With r2SCAN+rVV10//rev-vdW-DF2, we obtain for RhCl₃ on the (100) surface of rhodium (remark: the same calculation in rev-vdW-DF2 missed its lab check; a pose with a barely broken bond is lower; some starts fell apart, so it may be short-lived) an adsorption energy, with more negative values meaning stronger binding of -5.62 eV and a formation energy E_f with respect to solid rhodium and gaseous HCl and H₂ of -3.01 eV.

With r²SCAN, we obtain for a silicon atom occupying an aluminum lattice site next to a zinc atom occupying an aluminum lattice site (Si_Al–Zn_Al) in AlN (C1 geometry, q = 0) an average distance between the defect Si atom and 4 neighboring N atoms of 1.773 Å and a net integrated spin magnetization of 0 μB.

Calculations on an additional B atom in a-W₂N (in one cell, at the highest saddle of the easiest endless path, with nearby atoms W 2.03, W 2.11, N 2.31, W 2.41, W 2.53 Å away) with r²SCAN (remark: a learned potential made the glass) yield a QTAIM charge on B of -0.73 e, an approximate V̄_B per atom of 6.5 Å³ and a max. host atom displacement (W moves most) of 0.49 Å.

With HSE, we obtain for O vacancy in the vicinity of the a-In₂O₃/a-HfO₂ interface (layer: amorphous HfO₂, distance from interface 1: 4.1 Å, bonded atoms: 4 Hf) (remark: one site in one model) a net spin magnetic moment in charge state 0 of 0.00 μB and a shortest distance between Hf atoms on opposite sides of the vacancy, charge state 0 of 3.19 Å.